otherwise passivated Si(001)-(2×1):Cl surface, reaction SiF4(g) → SiF3* + F* (dissociative adsorption) at the two atoms of one dimer (bare Si and bare Si), periodic cell with a 2.36 nm² cross section; r2SCAN+rVV10; length of the new Si-Si bond in the product: 2.33 Å; newly formed F–Si bond distance in the final state: 1.60 Å